Computed values

Compound; Space group; Method; Result
Na₄PuO₅; #87; r²SCAN shifted to the HSE06 gap; "ordinary index no at 589 nm (E ⊥ c) 1.97; refractive index at 589 nm for light polarized along c 1.87"
InCrF₄; #12; r²SCAN+U+rVV10 shifted to the HSE06 gap; "refractive index for 589 nm light polarised at an angle of 47° to the a-axis 1.82; refractive index at 589 nm at 37° to the c axis 1.88; n (E ∥ b, λ = 589 nm) 2.20"
LaAg₅F₈; #119; r²SCAN shifted to the HSE06 gap; "ordinary index no at 589 nm (E ⊥ c) 1.80; refractive index at 589 nm for light polarized along c 1.78"
RbKCoO₃; #11; r²SCAN+U shifted to the HSE06 gap; "refractive index for 589 nm light polarised at an angle of 17° to the a-axis 2.07; refractive index at 589 nm at 36° to the c axis 2.10; n (E ∥ b, λ = 589 nm) 2.49"